Simulation summary

PbSi2 (lead silicide) (space group P3m1), (11-20)-oriented surface, slab thickness = 6.3 Å
functional: RPBE
N(E) within ~0.2 eV of EF: 0.331 states/eV per atom

CuAu-ordered Ga2AsSb (space group P-4m2), neutral Ga antisite on the Sb site (Ga_Sb), in-plane strain: +2.4% biaxial, plane: (001), cell size: 32 atoms, μi = μi(pure element)
functional: DFT (LDA)
remark: doubtful: it includes the strain energy of another functional's geometry
defect formation enthalpy ΔHf: 1.45 eV

InAl2AsBi2 (space group Cm), (0 1 0)-oriented surface, slab thickness = 4.5 Å
functional: DFT (r2SCAN)
electron affinity χ: 3.47 eV

In5Ga3N8 (indium gallium nitride) (space group P-4), neutral H interstitial defect (H_i), relative to the pure elements, supercell of 32 atoms
functional: PBE+D3
remark: doubtful: it includes the strain energy of another functional's geometry
defect formation enthalpy ΔHf: 0.94 eV